Within r2SCAN meta-GGA, neutral silver on the zinc site (Ag(Zn)) in AlZnAg₂Sc₄ [R-3m, #166] (supercell of 32 atoms) is found to have an avg. 1NN radial relaxation around the defect (+ outward, − inward) of 0.027 Å and a maximum host-atom displacement of 0.029 Å.
Within r2SCAN meta-GGA, a neutral iodine vacancy defect (Vac(I)) (next to 3 K and 3 Rb) in K₂RbI₃ [P-3m1, #164] (supercell of 24 atoms) is found to have an avg. 1NN radial relaxation around the defect (+ outward, − inward) of -0.035 Å and a maximum host-atom displacement of 0.051 Å.
A neutral antimony vacancy defect (Vac(Sb)) (site 2 of 5) in Al₄Ga₂AsSb₅ [P3m1, #156] (supercell of 36 atoms) was studied in r2SCAN meta-GGA, where its avg. 1NN radial relaxation around the defect (+ outward, − inward) equals -0.375 Å and its maximum host-atom displacement equals 0.815 Å.
Neutral magnesium on the palladium site (Mg(Pd)) in ZnPdMgBa [R3m, #160] (supercell of 32 atoms) was studied in r2SCAN meta-GGA, where its avg. 1NN radial relaxation around the defect (+ outward, − inward) equals 0.047 Å and its maximum host-atom displacement equals 0.139 Å.
Within r2SCAN meta-GGA, a neutral vanadium vacancy defect (Va(V)) (14-fold site) in CrV₄ [R-3m, #166] (supercell of 35 atoms) (remark: doubtful: the result may have an error that comes from the set-up or the analysis) is found to have an avg. 1NN radial relaxation around the defect (+ outward, − inward) of -0.038 Å.
A neutral platinum vacancy defect (Vac(Pt)) in InPt₄Ba [F-43m, #216] (supercell of 24 atoms) was studied in r2SCAN meta-GGA, where its avg. 1NN radial relaxation around the defect (+ outward, − inward) equals 0.097 Å and its maximum host-atom displacement equals 0.260 Å.
Neutral silver on the cadmium site (Ag(Cd)) in Cd₂AgCe [Fm-3m, #225] (supercell of 32 atoms) was studied in DFT (PBEsol), where its avg. 1NN radial relaxation around the defect (+ outward, − inward) equals -0.031 Å and its maximum host-atom displacement equals 0.060 Å.
Within DFT (PBEsol), a neutral nickel vacancy defect (Va(Ni)) (next to 7 Si and 1 V) in Ni₂CoV₂Si₄ [P3m1, #156] (supercell of 36 atoms) is found to have an avg. 1NN radial relaxation around the defect (+ outward, − inward) of -0.028 Å and a maximum host-atom displacement of 0.396 Å.
Within DFT (PBEsol), a neutral oxygen vacancy defect (Vac(O)) (site 2 of 6) in AgCa₂TeO₆ [P1, #1] (supercell of 30 atoms) is found to have an avg. 1NN radial relaxation around the defect (+ outward, − inward) of -0.006 Å and a maximum host-atom displacement of 1.881 Å.
Neutral zirconium on the zinc site (Zr(Zn)) in Zn₆AgZr₂ [P6/mmm, #191] (supercell of 27 atoms) was studied in r2SCAN meta-GGA, where its avg. 1NN radial relaxation around the defect (+ outward, − inward) equals 0.127 Å and its maximum host-atom displacement equals 0.471 Å.
Within DFT (PBEsol), a neutral S-on-Pb antisite (site 1 of 7) in Pb7SSe2Te4 [P1] (28-atom cell) is found to have an avg. 1NN radial relaxation around the defect (+ outward, − inward) of -0.047 Å and a maximum host-atom displacement of 0.347 Å.
Within r2SCAN meta-GGA, neutral nickel on the manganese site (Ni(Mn)) (next to 4 Co and 4 Ni) in NiCo₃Mn₄ [P4/mmm, #123] (supercell of 32 atoms) is found to have an avg. 1NN radial relaxation around the defect (+ outward, − inward) of -0.034 Å and a maximum host-atom displacement of 0.051 Å.
Within r2SCAN meta-GGA, neutral phosphorus on the gallium site (P(Ga)) (site 4 of 4) in Ga₆N₅P [R3, #146] (supercell of 24 atoms) is found to have an avg. 1NN radial relaxation around the defect (+ outward, − inward) of 0.086 Å and a maximum host-atom displacement of 0.690 Å.
A neutral bismuth vacancy defect (Vac(Bi)) (site 2 of 2) in Sc₅SbBi₄ [Immm, #71] (supercell of 30 atoms) was studied in r2SCAN meta-GGA, where its avg. 1NN radial relaxation around the defect (+ outward, − inward) equals 0.051 Å and its maximum host-atom displacement equals 0.062 Å.
Within r2SCAN meta-GGA, a neutral scandium vacancy defect (Vac(Sc)) in AlSc₂YN₄ [C2/m, #12] (supercell of 32 atoms) is found to have an avg. 1NN radial relaxation around the defect (+ outward, − inward) of 0.174 Å and a maximum host-atom displacement of 0.278 Å.
A neutral N vacancy (site 3 of 4) in Hf3ZrN4 [R3m] (32-atom cell) was studied in r2SCAN meta-GGA, where its avg. 1NN radial relaxation around the defect (+ outward, − inward) equals 0.074 Å and its maximum host-atom displacement equals 0.101 Å.
A neutral S vacancy in HgIn2S4 [Fd-3m] (28-atom cell) was studied in HSE06 hybrid DFT, where its avg. 1NN radial relaxation around the defect (+ outward, − inward) equals -0.237 Å and its maximum host-atom displacement equals 1.502 Å.
Within r2SCAN meta-GGA, a neutral Te vacancy (site 1 of 6) in MgHg2Te3 [P3m1] (48-atom cell) (remark: doubtful: the result may have an error that comes from the set-up or the analysis) is found to have an avg. 1NN radial relaxation around the defect (+ outward, − inward) of -0.456 Å.
Within HSE06 hybrid DFT, a neutral zinc vacancy defect (Vac(Zn)) in ZnYGeN₃ [Cc, #9] (supercell of 36 atoms) is found to have an avg. 1NN radial relaxation around the defect (+ outward, − inward) of 0.206 Å and a maximum host-atom displacement of 0.339 Å.
A neutral N vacancy (site 2 of 5) in Ga8N7P [Cm] (32-atom cell) was studied in r2SCAN meta-GGA, where its avg. 1NN radial relaxation around the defect (+ outward, − inward) equals -0.028 Å and its maximum host-atom displacement equals 0.255 Å.
Within r2SCAN meta-GGA, neutral bismuth on the palladium site (Bi(Pd)) in BiPd₄Pt₄ [I4/mmm, #139] (supercell of 27 atoms) is found to have an avg. 1NN radial relaxation around the defect (+ outward, − inward) of 0.035 Å and a maximum host-atom displacement of 0.168 Å.
A neutral Sn vacancy in Yb2SnGe2 [P4/mbm] (30-atom cell) was studied in r2SCAN meta-GGA, where its avg. 1NN radial relaxation around the defect (+ outward, − inward) equals -0.076 Å and its maximum host-atom displacement equals 0.118 Å.
Neutral lithium on the antimony site (Li(Sb)) in PdLi₂Sb [F-43m, #216] (supercell of 32 atoms) was studied in r2SCAN meta-GGA, where its avg. 1NN radial relaxation around the defect (+ outward, − inward) equals 0.039 Å and its maximum host-atom displacement equals 0.104 Å.
A neutral calcium vacancy defect (Vac(Ca)) (13-fold site) in Cu₄Ca₃Si₂ [C2/m, #12] (supercell of 27 atoms) was studied in r2SCAN meta-GGA, where its avg. 1NN radial relaxation around the defect (+ outward, − inward) equals -0.036 Å and its maximum host-atom displacement equals 0.397 Å.
Within HSE06 hybrid DFT, a neutral Se vacancy (site 3 of 3) in Ba2Se3 [Cmc21] (30-atom cell) is found to have an avg. 1NN radial relaxation around the defect (+ outward, − inward) of -0.921 Å and a maximum host-atom displacement of 1.269 Å.
A neutral rhodium vacancy defect (Vac(Rh)) in AlRh₂Sc₃ [P4/mmm, #123] (supercell of 24 atoms) was studied in r2SCAN meta-GGA, where its avg. 1NN radial relaxation around the defect (+ outward, − inward) equals -0.019 Å and its maximum host-atom displacement equals 0.073 Å.
Within r2SCAN meta-GGA, a neutral In vacancy (site 2 of 2) in InGaAs2 [R3] (32-atom cell) is found to have an avg. 1NN radial relaxation around the defect (+ outward, − inward) of -0.294 Å and a maximum host-atom displacement of 0.797 Å.
Within r2SCAN meta-GGA, a neutral scandium vacancy defect (Vac(Sc)) (site 4 of 4) in Ag₂CoSc₆ [Amm2, #38] (supercell of 27 atoms) (remark: doubtful: the result may have an error that comes from the set-up or the analysis) is found to have an avg. 1NN radial relaxation around the defect (+ outward, − inward) of -0.337 Å.
A neutral nitrogen vacancy defect (Vac(N)) (next to 3 Mg, 2 Nb and 1 Zr) in Nb₃ZrMg₄N₈ [R-3m, #166] (supercell of 32 atoms) was studied in r2SCAN meta-GGA, where its avg. 1NN radial relaxation around the defect (+ outward, − inward) equals 0.044 Å and its maximum host-atom displacement equals 0.079 Å.
A neutral magnesium vacancy defect (Vac(Mg)) (12-fold site) in Mg₁₇Ba₂ [R-3m, #166] (supercell of 38 atoms) was studied in r2SCAN meta-GGA, where its avg. 1NN radial relaxation around the defect (+ outward, − inward) equals -0.002 Å and its maximum host-atom displacement equals 0.091 Å.
A neutral lead vacancy defect (Vac(Pb)) (next to 5 Se and 1 Te) in ordered PbSn₄Se₂.₅Te₂.₅ [P1, #1] (supercell of 40 atoms) was studied in r2SCAN meta-GGA, where its avg. 1NN radial relaxation around the defect (+ outward, − inward) equals 0.015 Å and its maximum host-atom displacement equals 0.273 Å.
Within r2SCAN meta-GGA, neutral titanium on the aluminum site (Ti(Al)) in Al₂Ru₃Ti [P4/mmm, #123] (supercell of 24 atoms) is found to have an avg. 1NN radial relaxation around the defect (+ outward, − inward) of 0.011 Å and a maximum host-atom displacement of 0.028 Å.